- α-quartz silica, (Sn_Si + V_O) complex, charge -1, spin 1/2, about C1 symmetry, nucleus: O with 1 Si at 1.57 Å and 1 Sn at 2.04 Å, 2.04 Å from the atom with the most spin: HSE06 principal component of A(¹⁷O) with the smallest absolute value -105 MHz, oxygen-17 hyperfine interaction tensor eigenvalue with the middle absolute value -106 MHz, largest-magnitude principal value of the ¹⁷O hyperfine tensor -147 MHz, core correction A1c to the ¹⁷O Fermi-contact hyperfine coupling 9.90 MHz